Simulation summary

PW91 gives CuNiMnIn [#129] (1 + 1 superlattice) a D(E) averaged from about 0.4 eV below to about 0.4 eV above E_F of 0.561 states/eV per atom, a spin polarisation near the Fermi level of -28.99 % and a maximum site-projected spin moment of 3.469 Bohr magnetons.
DFT (PBEsol) gives ordered Hf0.5Zr0.5C [#187] a D(E) averaged from about 0.4 eV below to about 0.4 eV above E_F of 0.169 states/eV per atom.
DFT-LDA predicts that NbMoS4 [#8] has a D(E) averaged from about 0.4 eV below to about 0.4 eV above E_F of 0.540 states/eV per atom.
r2SCAN meta-GGA predicts that InAl2As2Bi [#156] has a D(E) averaged from about 0.4 eV below to about 0.4 eV above E_F of 0.143 states/eV per atom.